Q: What does DFT-PBEsol give for Ca2Zn3STe4 (space group R3m)?
A: The lowest optical phonon at the zone centre (negative if imaginary) is 10.46 cm⁻¹.